First-principles data

Sc$_2$InYN$_4$ (scandium indium yttrium nitride) (#160)
functional: optB88-vdW
remark: doubtful: it includes the strain energy of another functional's geometry
formation energy: -1.52 eV per atom

GaAl$_2$As$_3$ (gallium aluminum arsenide) (#36)
functional: DFT-LDA
formation energy: -0.41 eV per atom

spinel Sc2MgSe4 (Fd-3m)
functional: DFT-LDA
formation energy: -1.59 eV per atom

Ti-Ta-In compound Ti$_3$TaIn$_2$ (#164)
functional: HSE06 hybrid DFT
formation energy: -0.15 eV per atom